Calculated properties

PET-OMAD-S (machine-learned potential) predicts that Va_Zn^0 in Zn3AuRh2Y3 (P31m) (27-atom cell, from the pure elements) has an E_f of 1.31 eV.
HSE03 gives Cu2Ag3Au2(1 1 0) (Cmmm) (12.0 Å film) a mean density of states in a window of roughly ±0.2 eV centred on EF of 0.233 states/eV per atom.